Crystal & Symmetry & System & Theory & Remark & Result \\
\hline
monoclinic PbCdSSe & P2/m & - & DFT (PBEsol) & - & electronic DOS in a window of about ±0.2 eV centered on the Fermi energy 0.155 states/eV per atom \\
orthorhombic GaLuO3 & Cmcm & - & SevenNet-0 (machine-learned potential) & - & volume per atom 10.7 Å^3/atom \\
TeOBr4 & I4/m & - & hybrid DFT (HSE06) & doubtful: it includes the strain energy of another functional's geometry & formation energy from the elements -0.25 eV atom⁻¹ \\
VF3 & Pm-3m & spins up-down-up-down & DFT (r2SCAN) & - & computed VBM–CBM gap 0.00 eV \\
tetragonal oxygen & P4_12_12 & - & rVV10 & - & largest local spin magnetic moment μ_spin 0.646 μ_B; ΔE relative to C2/m 5.12 meV/atom \\
tetragonal ordered CaIn0.8Al0.2 & P4/mmm & - & DFT (PBEsol) & - & formation energy from the elements -0.45 eV atom⁻¹ \\
BaSrIrMg & R3m & +2.4% biaxial strain in the (0001) plane, other dimensions held & DFT (r2SCAN) & - & electronic DOS in a window of about ±0.2 eV centered on the Fermi energy 0.718 states/eV per atom; strain energy per atom 10.23 meV/atom; mean biaxial stress (tension positive) 1.814 GPa \\
Mn2Fe3Ni5 & P4/mmm & - & MEAM (force field) & - & min. optical phonon freq. at Γ (imag. as negative) 51.67 cm^-1 \\